compound; space group; functional; remark; result
BaGa2SeSTe2; Ama2; PBEsol+D3(BJ); -; hole mass (harmonic mean over directions) 0.631 m_e
Be2Zn4S2TeSe3; C2; GLLB-SC; -; hole mass (harmonic mean over directions) 0.364 m_e
MgHg2Zn2Te5; I-4m2; GGA-PBEsol; -; "hole mass (harmonic mean over directions) 0.106 m_e; shear modulus (Hill average) 16.39 GPa; Young's modulus (Hill average) 43.69 GPa; elastic constant C11 70.06 GPa; elastic constant C12 23.45 GPa"
Al2B2PAs3; Cm; mBJ; -; hole mass (harmonic mean over directions) 0.337 m_e
K2TlVSe4; I-42m; LMBJ; -; hole mass (harmonic mean over directions) 1.010 m_e
NaSrBi; F-43m; GGA-PBEsol; doubtful; hole mass (harmonic mean over directions) 2.914 m_e
SbOCl2Br; C2/m; r2SCAN-L; -; hole mass (harmonic mean over directions) 2.250 m_e
Cd3Sn2ZnO6; C2; HSE; doubtful; hole mass (harmonic mean over directions) 1.306 m_e
LuTaS4; C2/c; BEEF-vdW; -; hole mass (harmonic mean over directions) 0.422 m_e
Cs2PdBr3Cl; Amm2; AM05; doubtful; hole mass (harmonic mean over directions) 3.863 m_e
Pb3HgSeTe3; Amm2; BLYP; doubtful: it relaxed to a cell whose proportions differ from the given one's by over 8%; hole mass (harmonic mean over directions) 0.320 m_e
GaAl3P3Sb; Amm2; r²SCAN; -; "hole mass (harmonic mean over directions) 0.275 m_e; highest zone-centre vibration of the computed cell 432.0 cm⁻¹"
K2ThSnSeS3; Pm; r²SCAN; doubtful; hole mass (harmonic mean over directions) 0.610 m_e
CaZnSi2N4; I-4; HLE17; doubtful; hole mass (harmonic mean over directions) 3.763 m_e
B4As3P; P-43m; r²SCAN; -; "hole mass (harmonic mean over directions) 0.237 m_e; highest zone-centre vibration of the computed cell 758.5 cm⁻¹; energy of mixing from BP and BAs in the F-43m structure 11.50 meV/atom"
MgSiO3; C2/m; LAK; -; hole mass (harmonic mean over directions) 2.624 m_e
HfZrPt2S8; C2/m; vdW-DF; doubtful; hole mass (harmonic mean over directions) 0.912 m_e
Fr2CaCl4; I4/mmm; MS0; doubtful; hole mass (harmonic mean over directions) 3.281 m_e
Mg3Zn4S7; R3m; AM05; -; hole mass (harmonic mean over directions) 0.577 m_e
Nb2FePtSn2; I-42d; r²SCAN; -; hole mass (harmonic mean over directions) 1.085 m_e
Na2YSbS4; P2/m; r²SCAN; -; hole mass (harmonic mean over directions) 0.492 m_e
As2SSe2; R-3m; optB86b-vdW; -; hole mass (harmonic mean over directions) 0.216 m_e
YAgSe2; P-421m; WC; -; hole mass (harmonic mean over directions) 0.527 m_e
Sr2PBr; I41/amd; GGA-PBEsol; -; "hole mass (harmonic mean over directions) 0.602 m_e; shear modulus (Hill average) 22.52 GPa; Young's modulus (Hill average) 55.43 GPa; elastic constant C11 95.81 GPa; elastic constant C12 14.31 GPa; elastic constant C13 13.52 GPa"
Hf2SnSiO8; Cmm2; GGA-PBEsol; -; "hole mass (harmonic mean over directions) 2.023 m_e; shear modulus (Hill average) 113.8 GPa; Young's modulus (Hill average) 292.2 GPa; Poisson's ratio (Hill average) 0.284; longitudinal speed of sound in a polycrystal 6.938 km/s"
Al2ZnSnN4; Pm; GGA-PBEsol; -; "hole mass (harmonic mean over directions) 0.494 m_e; shear modulus (Hill average) 86.16 GPa; Young's modulus (Hill average) 221.4 GPa; Poisson's ratio (Hill average) 0.285; longitudinal speed of sound in a polycrystal 7.472 km/s"
Cu2GeO2; C2/c; GGA-PBEsol; doubtful; hole mass (harmonic mean over directions) 1.319 m_e
YSc4InN6; P-3m1; GGA-PBEsol; doubtful: the gap is so narrow that the bands may be inverted; hole mass (harmonic mean over directions) 0.390 m_e
Mg2SiGeO6; R3; mBJ; -; hole mass (harmonic mean over directions) 2.622 m_e
Cd2SbI; I-42d; LDA; doubtful; hole mass (harmonic mean over directions) 0.553 m_e
CaGaAsO; P63mc; MS-PBEl; -; hole mass (harmonic mean over directions) 0.207 m_e
LiMgSb; P63mc; GGA-PBEsol; -; "hole mass (harmonic mean over directions) 0.217 m_e; shear modulus (Hill average) 16.75 GPa; Young's modulus (Hill average) 43.15 GPa; elastic constant C11 69.53 GPa; elastic constant C12 35.40 GPa"